formula; symmetry; system; lab value; functional; remark; work function [eV]
hcp Pd (10-10); P6_3/mmc, No. 194; film 14.1 angstroms in thickness; Pd (fcc, Fm-3m): work function 5.12 eV; PBEsol; -; 5.34
Ti2ZnSn (110); Pmmm, No. 47; film 4.7 angstroms in thickness; -; PBE; -; 4.20
MnCoSeTe (11-20); P3m1, No. 156; film 8.0 angstroms in thickness; -; LDA; doubtful; 4.82
TaAs2; C2/m; (001) surface, 13.5 Å film; -; optB88-vdW; -; 5.22
pyrite-type PtBi2 (001); -; film 13.4 angstroms in thickness; -; PBEsol; -; 3.95
BaCr2As2 (101); I4/mmm, No. 139; film 11.8 angstroms in thickness; -; PBE; not the ground state; 3.94
Fe4Co; C2/m; (100) surface, 6.9 Å film; -; PBEsol; doubtful; 4.67
HfTi5N6 (100); C2/m, No. 12; film 12.9 angstroms in thickness; -; r2SCAN; -; 2.73
TiVC2 (110); P4/mmm, No. 123; film 12.6 angstroms in thickness; -; r2SCAN; -; 4.11
trigonal Te (0001); P3_221, No. 154; film 10.0 angstroms in thickness; Te (P3121): work function 4.73 eV (thermal work function); PW91; -; 4.51
LaRhGe3; I4mm; (100) surface, 4.4 Å film; -; r2SCAN; -; 4.24
1T-PtSe2; P-3m1, No. 164; two-dimensional structure, 4 monolayers; -; PBE; doubtful; 4.64
α-AgF2; Pbca, No. 61; two-dimensional structure, 1-layer slab; -; PBEsol+D3(BJ); -; 7.03
LaPt2GeSi (010); Pmm2, No. 25; film 6.5 angstroms in thickness; -; PBEsol; -; 4.07
CdI2-type FeBr2; P-3m1, No. 164; two-dimensional structure, 2 monolayers; -; rVV10; -; 5.45
CoSO; P3m1, No. 156; two-dimensional structure, 1-layer slab; -; PBE+D3(BJ); doubtful; 5.36
ZnGeAs2 (11-20); R3m, No. 160; film 6.0 angstroms in thickness; -; PBEsol; -; 5.14
Ti3O5; -; (001) thin film, with a thickness of about 10 Å; -; LDA; -; 3.56
ordered In0.2Al0.8 (110); I4/mmm, No. 139; film 6.3 angstroms in thickness; -; PBEsol; -; 4.30
MoPt2-type VNi2 (001); -; film 11.3 angstroms in thickness; -; r2SCAN; -; 4.93
FeB-type TiSi; Pnma; (001) surface, 7.5 Å film; -; vdW-DF-C09; -; 3.89
Ni2HgSi (110); P4/mmm, No. 123; film 8.1 angstroms in thickness; -; PBE; -; 4.60
Ti2CTe2; I4/mmm, No. 139; two-dimensional structure, 1-layer slab; -; r²SCAN+rVV10; -; 4.64
Cu3Sn; -; (0001) thin film, around 8 angstroms thick, outermost tin swapped out for gallium; -; PBE; -; 4.69
IrO2; P42/mnm; (110) surface, 12.8 Å film; -; PBE; -; 6.01
CoNiSi2 (001); P2_1, No. 4; film 4.5 angstroms in thickness; -; PBE; -; 4.73
FeNiS4 (110); P2/m, No. 10; film 10.8 angstroms in thickness; -; optB88-vdW; doubtful; 4.78
TiTaSi4 (001); P2/c, No. 13; film 4.1 angstroms in thickness; -; PBEsol; -; 3.84
θ-TaN (11-20); -; film 10.2 angstroms in thickness; TaN (phase not stated): work function 4.3 eV (film, approximate, gate metal); PBE; -; 4.08
TaNbC; P3m1; (11-20) surface, 4.7 Å film; -; PBE; -; 3.51
TiIrSi2 (001); P2_1/m, No. 11; film 12.0 angstroms in thickness; -; PBEsol; -; 4.96
AgO (101); P4_2/mmc, No. 131; film 11.1 angstroms in thickness; -; PBE; -; 5.41